| compound | symmetry | system | functional | remark | result |
|---|---|---|---|---|---|
| c-silicon | - | In-Fe pair (In_{Si}–Fe_{i}), charge +1, spin 2, about Cs symmetry, nucleus: Si with 3 Si at 2.34 to 2.38 Å, 1 Fe at 2.41 Å and 1 In at 2.65 Å, 2.41 Å from the atom with the most spin, mean of 2 alike | PBEsol on HSE06 geometries | another electronic state than HSE06's; not a gapped ground state in this method; the isotropic part lacks core polarization | isotropic hyperfine constant a(²⁹Si) -0.94 MHz; A_dip(²⁹Si) (A∥ = A_iso + 2A_dip) -3.10 MHz |
| O vacancy with two H inside, in amorphous GaZnO (cation ratio Ga:Zn = 1:5) | - | mean across sites | HSE06 + transition-state theory with r²SCAN prefactors | a learned potential made the glass; not checked against measurements | log₁₀(k/s⁻¹), 2 M–H → M–H + hydroxyl via the lowest barrier, charge state 0, 100 °C -11.5; log₁₀(k/s⁻¹), 2 M–H → M–H + hydroxyl via the lowest barrier, charge state 0, 250 °C -4.6; log₁₀(k/s⁻¹), 2 M–H → M–H + hydroxyl via the lowest barrier, charge state 0, 400 °C -0.6 |
| trigonal PtBi2 (platinum dibismuthide) | P31m | r2SCAN-optimized geometry | GGA-PBEsol | without dispersion, so weakly bound layers or chains may lie too far apart | vF (Fermi-surface average) 6.13 ×10⁵ m/s |
| TaF5 adsorption complex on clean Co(0001) | - | intact molecule, surface coverage 1.19 nm^-2 | r²SCAN+rVV10 | this method missed its lab check; counts from the monomer, though the vapour can be largely dimers | E_slab+ads − E_slab − E_ads,free -0.97 eV |
| monoclinic HfO2 | P21/c | C on O's site next to S on O's site, charge 0, on the O site with 3 Hf at 2.04 to 2.14 Å and the O site with 4 Hf at 2.14 to 2.25 Å, atom: Hf with 5 O at 2.05 to 2.33 Å, 1 C at 2.18 Å and 1 S at 2.55 Å, 2.2 Å from the defect | r²SCAN ΔSCF | such values missed their lab check, which had only other elements; the frozen core may make Hf's shifts 10 to 20% too large | Hf 4f binding energy shift with respect to the pristine bulk -0.72 eV; initial-state component of the hafnium 4f XPS chemical shift, referenced to the defect-free host -0.42 eV; final-state term of the Hf 4f CLS (referenced to the defect-free bulk) -0.30 eV |
| gas-phase reaction AlCl2(NC4H8) → AlCl2 + NC4H8 | - | NC4H8: pyrrolidino | a collision-limit estimate on PBE0-D3(BJ) | not checked against measurements | log10 of an upper bound on the high-pressure rate constant in s⁻¹ at 200 °C -20.3; log10 of an upper bound on the high-pressure rate constant in s⁻¹ at 300 °C -13.3; log10 of an upper bound on the high-pressure rate constant in s⁻¹ at 400 °C -8.4 |
| 4H-silicon carbide | P63mc | Ti substitutional on Si, lowest formation energy configuration for each q | HSE | not checked against measurements | relaxation volume ΔV_rel of the 0 charge state 5.1 Å3; dE_f/dε for biaxial strain in the (001) plane, tension positive, q = 0 -166 meV/%; dE_f/dε (uniaxial stress ∥ [100], tensile ε > 0, q = 0) -65 meV/% |
| Ru(10-10) slab with a single Ge-for-Ru substitution at 4.6 Å depth | - | - | rev-vdW-DF2 | this method missed its lab check on pure metals | ΔE_sub (Ge from Ge(s), Ru to Ru(s)) 0.33 eV |
| thermal atomic layer deposition of NiSi2 from Ni(CH2CHCH2)2 followed by SiH3Cl on the Si-terminated NiSi2(111) surface | - | doses: 10 Pa for 2 s then 100 Pa for 10 s, with 5 s purges | a mean-field microkinetic model on rev-vdW-DF2 (worse than guessing on published processes) | this model missed its lab check; growth from the precursor alone may be false; the model has no sink for the precursor's carbon, so any that stays limits growth; saturation is unsure, as dense layers rebuild the surface; no growth of NiSi2, with solid C favoured; that may be false, as this functional puts deposition too far uphill; not yet steady | net number of Ni atoms deposited per unit area per cycle at 100 °C 0.00 atoms/nm²; net number of Si atoms deposited per unit area per cycle at 100 °C 0.00 atoms/nm²; net number of Ni atoms deposited per unit area per cycle at 200 °C 0.026 atoms/nm²; net number of Si atoms deposited per unit area per cycle at 200 °C 0.0051 atoms/nm² |
| cubic diamond (carbon) | - | substitutional Br | r²SCAN with HSE06 band edges | - | ZPL (h⁺ capture at q = 0) 3.04 eV; relaxation energy for hole capture in charge state 0 0.66 eV; average phonon energy for hole capture in charge state 0 72 meV; lower bound on the Huang–Rhys factor S for hole capture in charge state 0 9.2; classical hole capture barrier (q = 0) 2.16 eV; PL FWHM (300 K, hole capture, initial charge 0) 0.54 eV |
| the reaction AlCl2I* → AlCl2* + I* on Al/Ir-terminated IrAl(110) | - | - | harmonic transition-state theory on rev-vdW-DF2 | this method missed its lab check on barriers | log10 of the forward rate constant in s⁻¹ at 200 °C 12.3; log10 of the forward rate constant in s⁻¹ at 300 °C 12.3; log10 of the forward rate constant in s⁻¹ at 400 °C 12.3; log10 of the reverse rate constant in s⁻¹ at 300 °C, per site at unit coverages 9.8; log10 of the probability of reaction per surface impingement from the gas at 300 °C 0.0 |
| clean (111) facet of Cu | - | reaction HfCp2Me2 → Hf(C5H5)2Me* + Me* (HfCp2Me2 = bis(cyclopentadienyl)dimethylhafnium), 0.88 nm² slab cell, gas phase at 10 Pa | transition-state theory on r²SCAN+rVV10 | this method missed its lab check on sticking probabilities; a lower path may exist; the product can fall back, so it assumes a further step that takes 1 s; with estimated vibrations | log₁₀ of the net reaction rate per surface site (s⁻¹) at 150 °C, side reactions ignored -3.2; log₁₀ of the net reaction rate per surface site (s⁻¹) at 250 °C, side reactions ignored -5.3; log₁₀ of the net reaction rate per surface site (s⁻¹) at 350 °C, side reactions ignored -6.8; log₁₀ of the net reaction rate per surface site (s⁻¹) at 450 °C, side reactions ignored -7.8 |
| O_i defect in amorphous In-Zn oxide, cation ratio In:Zn = 1:3 | - | at the position where it settles into a peroxide moiety at charge 0, one O threefold coordinated by Zn at 1.98, 2.04 and 2.42 Å, the other twofold at 1.98 and 2.04 Å | HSE | a learned potential made the glass; not checked against measurements, and a related check on crystals missed; a single hole may be bound too weakly; one site in one model | effective correlation energy U -1.51 eV |
| a-InGaO (In:Ga = 1:1) | - | Ga atom (bonded to 4 O; 3.16 Å from the defect) at an O vacancy (charge +2; the missing O was bonded to 2 In and 1 Ga; nearest metals In at 2.1 Å, In at 2.7 Å, Ga at 3.0 Å, Ga at 3.1 Å and Ga at 3.2 Å) | r²SCAN | such values missed their lab check; a learned potential made the glass; includes a lasting rearrangement of the glass | quadrupole interaction constant C_Q of the ⁷¹Ga nucleus 12.4 MHz; asymmetry ηQ of the quadrupole coupling tensor 0.65 |
| gaseous TaCl5 | - | name: tantalum pentachloride | r²SCAN-D4//ωB97X-D3(BJ) | not checked against measurements | vertical ionisation energy (VIE) 10.59 eV; AIE 10.08 eV; vertical electron affinity (VEA) 2.10 eV; EA_ad 2.35 eV; vertical detachment energy (VDE) of the anion 2.58 eV |
| gas-phase reaction AlH3(N(CH3)3) → AlH2(N(CH3)3) + H | - | - | r²SCAN-D4//PBE0-D3(BJ) | not checked against measurements | enthalpy change for the reaction at 298 K 352.9 kJ mol⁻¹ |
| gaseous Sn(dmap) | - | name: (1-dimethylamino-2-propoxo)tin | ωB97M-V//ωB97X-D3(BJ) | not checked against measurements | AIE 5.36 eV |
| aqueous conversion of [Ru(HO2)(OH)4(H2O)]⁻ (octahedral, triplet, ligand bound by 1 O, protonated at O) to [Ru(HO2)(OH)4]⁻ (trigonal bipyramidal, singlet, ligand bound by 1 O, protonated at O) | - | balanced by liquid water; ligand, in any protonation state: peroxide | ωB97M-V/SMD//B3LYP-D4 with no outer waters | not checked against measurements | Gibbs energy change under standard-state conditions at 25 °C 11.0 kJ mol⁻¹ |
| cleavage of chlorine from surface-bound AlCl2I, with AlClI and Cl both staying adsorbed, on Al3Ta(110) terminated by aluminum | - | - | harmonic transition-state theory on RPBE//rev-vdW-DF2 | - | log10 of the forward rate constant in s⁻¹ at 200 °C 9.2; log10 of the forward rate constant in s⁻¹ at 300 °C 9.9; log10 of the forward rate constant in s⁻¹ at 400 °C 10.4; log10 of the reverse rate constant in s⁻¹ at 300 °C, per site at unit coverages 12.2; log10 of the probability of reaction per surface impingement from the gas at 300 °C 0.0 |
| single Al atom on free-standing ML 1H-MoSe2 with one empty Se column | - | - | HSE06+rVV10 on r²SCAN+rVV10 geometries | the same calculation in r2SCAN+rVV10 missed its lab check | maximum binding energy over all sites, relative to the free atom (positive = bound) 2.95 eV; transition-state energy relative to the isolated atom, for passage through the sheet -1.45 eV; most favorable site energy, adatom on the perfect sheet as reference -1.46 eV; transition-state energy for passing through the sheet, relative to an adatom on the pristine sheet 0.03 eV |
| P21/c-phase HfO2 with 12.5% of cation sites La, 6.25% of cation sites Ge and 3.12% of O sites vacant to compensate charge | - | fully relaxed, single Hf26La4Ge2O62 SQS | r²SCAN+rVV10 | the monoclinic phase is strongly distorted | ρ 9.323 g cm⁻³; ω_eff of the polar phonons 307 cm^-1 |
| cubic RuAl (ruthenium aluminide) | Pm-3m | V on Al's site at the top of the slip by [001] on (110) | r²SCAN | not checked against measurements; the reference site may not be converged; this method probably overstates the magnetism; the straight path's top, though a path that relaxes sideways is lower | E_seg at the site nearest the fault plane, negative for binding 0.622 eV; ΔE_seg (most favorable site near the fault, negative = segregation favored) 0.001 eV |
| gaseous SiF3Br | - | name: bromotrifluorosilane | binary-encounter-Bethe (BEB) theory on Hartree-Fock orbitals with an ωB97M-V threshold | not checked against measurements; its ionization threshold is unsure | total electron impact ionisation cross-section at 15 eV 0.647 Å²; total electron impact ionisation cross-section at 20 eV 1.88 Å²; total electron impact ionisation cross-section at 30 eV 4.47 Å²; total electron impact ionisation cross-section at 50 eV 7.04 Å²; total electron impact ionisation cross-section at 70 eV 7.91 Å²; total electron impact ionisation cross-section at 100 eV 8.11 Å² |
| orthorhombic NiSi (nickel monosilicide) | Pmmn | r2SCAN-optimized geometry with lattice parameters a < b < c | HSE | - | product of bulk resistivity and electron mean free path for current along a, with constant mean free path 14.5 ×10⁻¹⁶ Ω m²; resistivity–mean free path product for transport along b, constant-λ approximation 15.8 ×10⁻¹⁶ Ω m²; ρλ along the c axis at constant λ 11.2 ×10⁻¹⁶ Ω m²; constant-mean-free-path ρλ (harmonic mean over the three principal axes) 13.6 ×10⁻¹⁶ Ω m² |
| clean C54-TiSi2(001) | - | O atom (bonded to Ru, and to Si and Ti of the surface; one of 2 alike) of intact adsorbed RuO4, areal coverage of 0.64 per square nanometer | PBEsol ΔSCF on r²SCAN+rVV10 geometries | its lab check passed, but had no case like this; the thin slab distorts; the surface is metastable, as it has a lower form; partly dissociated, with a bond stretched by over 18%; at best metastable, as a reacted form is lower; a bond of the surface opens | O 1s core-electron binding energy (CEBE) from EF on a scale anchored to one measured line 530.53 eV |
| rhombohedral Sb2Te3 | R-3m | S on Te's site, on the 6c site with 3 Sb neighbours at a mean 3.00 Å, with the pure elements as reservoirs | HSE | an unsure finite-size correction; not checked against measurements | defect formation energy with EF halfway between the VBM and CBM 0.11 eV; ground-state defect charge for EF − EV = Eg/2 0.00 e; ΔEf(q = 0) with the Fermi energy at the VBM 0.11 eV |
| polar Pca2₁ ZrO2 with cation-site fractions of 6.25% Sc and 6.25% V | - | mechanically free, single Zr28Sc2V2O64 SQS, monodomain, long axis as 1, polarization as 3, sign of P taken from the fluorite reference | HSE | not checked against measurements; the polar phase is strongly distorted | stiffness tensor element c11 253 GPa; stiffness tensor element c22 369 GPa; stiffness tensor element c33 379 GPa; stiffness tensor element c23 129 GPa; stiffness tensor element c13 76 GPa; stiffness tensor element c12 103 GPa |
| hydroxylated rutile SnO2(110), with 4.7 terminal OH and 4.7 bridging OH per nm² | - | Si atom (in C3H9Si; bonded to 3 C, and to O of the surface) of the adsorbed product of the step O-H* + SiMe3(NMe2) → O-SiMe3* + HNMe2, areal coverage of 0.78 per square nanometer | HSE06 ΔSCF on r²SCAN+rVV10 geometries | not checked against measurements; the product may have lower forms | Si 2p3/2 BE shift relative to gas-phase TMSDMA (Si bonded to N and 3 C) -0.34 eV |
| bare W(100) | - | one impact of a neutral 8 eV He atom, incident along the normal, on a line that passes 1.16 Å from W at the top and 1.63 Å from W at the top, slab at 0 K | r²SCAN molecular dynamics | not checked against measurements; one trajectory, not a mean | final kinetic energy of the scattered He atom 7.10 eV; percentage of initial kinetic energy retained by the reflected helium 88.8 %; θf (scattered He, from normal) 34 °; angle between the incident and final velocities of the scattered He 146 ° |
| glassy Ga2O3 | - | O atom (bonded to 2 Ga; 2.92 Å from the defect) at an O vacancy holding one H (charge +1; as H on metal; the missing O was bonded to 3 Ga; nearest metals Ga at 1.9 Å, Ga at 2.2 Å, Ga at 2.3 Å, Ga at 3.3 Å and Ga at 3.7 Å) | HSE06 on r²SCAN geometries | such values missed their lab check; a learned potential made the glass | ¹⁷O quadrupole coupling C_Q (eQV_zz/h) -5.70 MHz |
| wurtzite GaN with La on 33.3% of the cation sites | - | (0001) film at 0% biaxial strain, one quasi-random Ga32La16N48 cell | GGA-PBEsol | the same calculation in r2SCAN+rVV10 missed its lab check | εxx^∞ (x ⊥ c) 7.60; extraordinary component of the high-frequency dielectric tensor, E ∥ c 7.57 |
| gas-phase reaction SiF4(NH3) → SiF4 + NH3 | - | - | a collision-limit estimate on ωB97M-V//PBE0-D3(BJ) | not checked against measurements; at the collision or kT/h limit | log10 of an upper bound on the high-pressure rate constant in s⁻¹ at 200 °C 13.0 |